Simulation summary

We ran LDA on orthorhombic TiZrHf4N2 (Cmmm) (1 + 1 superlattice) and found that its density of states within about 0.4 eV of the Fermi energy is 0.586 states/eV per atom. We ran LDA on tetragonal MoTaTi2GeSi (P4mm) (1 + 1 superlattice) and found that its density of states within about 0.4 eV of the Fermi energy is 0.706 states/eV per atom.